Calculated properties

When a nearest-neighbor V_Ga–Be_Ga pair in gallium nitride (in its lowest form at each charge) is calculated with HSE06 (remark: the spin is unsure; not checked against measurements), the (−1/−2) CTL above the VBM is 1.74 eV, the pressure coefficient of the energy separation from the VBM up to the (-1/-2) level is 2 meV/GPa and the pressure coefficient of the depth of the (-1/-2) charge transition level below the conduction band edge is 36 meV/GPa.
When non-polar orthorhombic Hf0.5Zr0.5O2 (space group Pbcn) co-doped with 3.12 cat.% Si and 3.12 cat.% Ce (stress-free, one quasi-random Hf15Zr15SiCeO64 cell) is calculated with PBEsol (remark: not checked against measurements), the E − E_Pca2_1 is 71.1 meV per formula unit.
When a single adatom of Na on a one-layer-thick MoTe2 sheet is calculated with transition-state theory on HSE06//r2SCAN+rVV10 with r2SCAN+rVV10's prefactor (remark: the same calculation in r2SCAN+rVV10 missed its lab check on barriers; only a scale, as the barrier is under 3 kT), the hopping rate per path in the easiest direction at 25 °C is 2.6e+11 s⁻¹, the hopping rate per path in the easiest direction at 100 °C is 3.9e+11 s⁻¹, the hopping rate per path in the easiest direction at 250 °C is 6e+11 s⁻¹ and the hopping rate per path in the easiest direction at 400 °C is 7.7e+11 s⁻¹.
When the Ta_i defect in hafnon (hafnium silicate) is calculated with r²SCAN (remark: this charge state isn't settled; may be far off, from a poor partition), the tantalum Bader net charge at a total defect charge of -1 is 1.08 e, the tantalum Bader net charge at a total defect charge of -2 is 0.76 e, the tantalum Bader net charge at a total defect charge of -4 is 1.52 e and the tantalum Bader net charge at a total defect charge of -5 is 1.31 e.
We ran transition-state theory on RPBE with r2SCAN+rVV10's prefactor on an individual Al adatom at the Ag(111) B-step with triangular microfacets (remark: the same calculation in r2SCAN+rVV10 missed its lab check on barriers; the adatom is metastable, as it's lower once it enters or rearranges the surface; the prefactor is assumed, and may be tenfold off; only a scale, as the barrier is under 3 kT) and found that its frequency per pathway of exchange descent at the step edge at 25 °C is 1.8e+12 s⁻¹, its frequency per pathway of exchange descent at the step edge at 100 °C is 1.9e+12 s⁻¹, its frequency per pathway of exchange descent at the step edge at 250 °C is 2.1e+12 s⁻¹ and its frequency per pathway of exchange descent at the step edge at 400 °C is 2.2e+12 s⁻¹.
We ran PBEsol on the Zn_n cluster (n = 4) on a clean wurtzite ZnO(10-10) slab (lowest form found, unreacted with the surface) (remark: the same calculation in r2SCAN+rVV10 missed its lab check) and found that its energy gain per atom on clustering of isolated adatoms (positive if clustering is favourable) is 0.15 eV, its binding energy of one atom to the rest of the adsorbed cluster, relative to an isolated adatom (positive if bound) is 0.67 eV, its ΔE per atom relative to bulk metal is 0.52 eV, its E_b/n relative to isolated gas-phase atoms (positive = bound) is 1.06 eV and its fragmentation energy into adsorbed clusters of 2 and 2 atoms is 0.81 eV.
When the gas-phase dissociative ionization e⁻ + MnEt(CO)5 → MnEt(CO)4 + CO⁺ + 2 e⁻ is calculated with B2GP-PLYP-D3(BJ)//ωB97X-D3(BJ) (remark: not checked against measurements), the thermodynamic threshold (T = 0 K) is 15.10 eV.
We ran r2SCAN ΔSCF on r2SCAN+rVV10 geometries on a Mo atom (in Cl3MoO; bonded to O and 3 Cl, and to O of the surface) of reacted MoOCl4 (split into Cl3MoO (on Ir and O) and Cl (on Ir)) on 0.25 ML O(fcc)/Ir(111)-(2×2) (coverage 0.98 per nm²) (remark: not checked against measurements; other products may be lower; less sure for a transition metal in a compound) and found that its E_B(Mo 3d5/2) + φ(adsorbate-free surface) − E_B(Mo 3d5/2 of gaseous MoOCl4, site bonded to O and 4 Cl) is -4.41 eV, its initial-state part of the Mo 3d5/2 shift (relative to Mo bonded to O and 4 Cl in gaseous MoOCl4, after adding the adsorbate-free surface's work function) is -0.78 eV and its final-state (screening) part of the Mo 3d5/2 shift (relative to Mo bonded to O and 4 Cl in gaseous MoOCl4, after adding the adsorbate-free surface's work function) is -3.63 eV.
We ran LAK on r2SCAN geometries on an In atom (bonded to 5 O; 3.77 Å from the defect) (the higher in coupling of 2 such) at interstitial H (charge -1; as H on metal; nearest metals Ga at 1.6 Å, In at 2.0 Å, Zn at 3.0 Å, Ga at 3.1 Å and In at 3.5 Å) in amorphous In-Ga-Zn oxide (In:Ga:Zn = 2:3:1) (remark: such values missed their lab check, which had only other elements; a learned potential made the glass; usually not the lowest form at this charge; includes a lasting rearrangement of the glass) and found that its nuclear quadrupole interaction constant C_Q(¹¹⁵In) is 179 MHz.
When an O atom (neighbours Ga at 1.85 Å (which has 5 O), Ga at 1.95 Å (6 O), In at 2.16 Å (5 O)) in a-In–Ga–Zn–O with cation ratio In:Ga:Zn = 3:1:1 (defect-free, quenched sample 8, 1 eV broadening, energy scale calibrated to ZnO's measured peak) is calculated with r2SCAN with a full core hole (remark: not checked against measurements; a learned potential made the glass), the oxygen K-edge photoabsorption cross section at peak 1 of 4 is 1.01 Mb, the oxygen K-edge photoabsorption cross section at peak 2 of 4 is 0.76 Mb, the σ_peak (O K-edge XAS, peak 3 of 4) is 0.62 Mb and the cross section at the 4th of 4 maxima in the O K-edge XANES is 0.65 Mb.
We ran HSE06 on r2SCAN geometries on an O atom (bonded to 2 In and 2 Zn; 3.66 Å from the defect) at an O vacancy with one H 3.0 Å away (charge -1; as H on metal; the missing O was bonded to 2 In and 1 Zn; the metals nearest to the vacant site are In at 1.4 Å, In at 2.4 Å, Zn at 2.6 Å, Ga at 3.1 Å and In at 3.7 Å) in a-InGaZnO4 at a low density of 4.75 g/cm³ (remark: such values missed their lab check; a learned potential made the glass; metals trap two of the electrons, and in HSE06 such forms are almost never as stable as charge +1) and found that its ¹⁷O C_Q is 2.51 MHz.
When a surface Si atom (bonded to H and 3 Si, and to Co of the adsorbate; 0.1 Å below the adsorbate-free surface's top heavy atom) beside the adsorbed product of the step Si-H* + CoCp(CO)2 → Si-Co(CO)2* + CpH on hydrogen-passivated Si(100)-2×1 surface with a single H on every dimer atom (coverage 0.85 per nm²) is calculated with PBEsol ΔSCF on r2SCAN+rVV10 geometries (remark: its lab check passed, but had no case like this; the product may have lower forms), the binding energy E_b of the silicon 2p3/2 level with respect to the vacuum level of the surface without adsorbates (calibrated to one measured line) is 104.43 eV and the Si 2p3/2 core-level shift with respect to the substrate line is 0.44 eV.
We ran transition-state theory on rev-vdW-DF2 on an isolated Y atom adsorbed on the bare Ta termination of θ-TaN(0001) (remark: the same calculation in r2SCAN+rVV10 missed its lab check on barriers) and found that its hopping rate per path in the easiest direction at 25 °C is 3e+10 s⁻¹ and its hopping rate per path in the easiest direction at 100 °C is 6.8e+10 s⁻¹.
When a single W adatom on W(110) with Zr in a quarter of its top layer is calculated with transition-state theory on r2SCAN+rVV10 (remark: not checked against measurements; the added element's arrangement is assumed), the hopping rate per path in the easiest direction at 25 °C is 7.2e-31 s⁻¹, the hopping rate per path in the easiest direction at 100 °C is 2.8e-22 s⁻¹, the hopping rate per path in the easiest direction at 250 °C is 1.7e-12 s⁻¹ and the hopping rate per path in the easiest direction at 400 °C is 4.5e-07 s⁻¹.
We ran r2SCAN+rVV10 on an unsupported (100) thin film of I41/amd anatase TiO2 with a thickness of 8 metal-atom layers (2×1 cell, with 2 × (3 O replaced by 2 N) on each face per 72 Å² cell) (remark: not checked against measurements) and found that its surface excess stress parallel to the cell edge of length 7.55 Å (positive values indicate tension) is 3.65 N/m, its surface stress σ_s perpendicular to the 7.55 Å cell vector (negative if compressive) is 0.32 N/m and its shear surface stress abs(f_12) (axis 1 along the 7.55 Å lattice vector) is 0.00 N/m.
When F⁻-induced Ti–O bond scission in the TiO2 model cluster Ti(OH)2F-OTi(OH)3 in water (3 further explicit waters, etchant at 1 mol/L, a path on which the metal first binds the new group) is calculated with ωB97M-V/SMD//B3LYP-D4 (remark: this method missed its lab check; includes the metal's uptake of water; the metal may hold too few waters; forms with a further bridge, which can be much lower, were left out), the relative electronic energy of the pre-reactive complex (separated reactants set to zero) is -99.9 kJ/mol and the electronic energy of the second reaction intermediate referenced to the free reactants (before bond cleavage, metal bearing a new non-water ligand) is -123.2 kJ/mol.